{"compound": "monoclinic Ca1 N8 Sr3 Zr4", "space_group": "C2/m", "method": "HSE03+SOC", "remark": "doubtful: the cell and its end members may not have kept one structure", "mixing energy relative to CaZrN2 and SrZrN2 in the Imma structure [meV atom⁻¹]": 35.65}
{"compound": "monoclinic Ca3 N8 Sr1 Zr4", "space_group": "C2/m", "method": "DFT (r2SCAN)", "remark": "doubtful: the cell and its end members may not have kept one structure", "mixing energy relative to CaZrN2 and SrZrN2 in the Imma structure [meV atom⁻¹]": 31.64}